Calculations on Na_Al in indium aluminum nitride InAl₇N₈ (Cm) (ordered-alloy cell, site 2a, N coordination number 4, mean interatomic distance to these N atoms 1.91 Å) with HSE06 (remark: this charge state isn't settled) yield a distance from the Na atom to its nearest neighbour, N (charge +1) of 2.24 Å, a displacement of the Na atom from the lattice site (charge +1) of 0.06 Å, a distance from the Na atom to its nearest neighbour, N (charge -1) of 2.21 Å, a displacement of the Na atom from the lattice site (charge -1) of 0.02 Å, a distance from the Na atom to its nearest neighbour, N (charge -2) of 2.20 Å and a displacement of the Na atom from the lattice site (charge -2) of 0.04 Å. With HSE06, we obtain for interstitial Na in GaAl7N8 (Cm) (an ordered alloy) a distance from the Na atom to its nearest neighbour, N (charge +1) of 2.10 Å.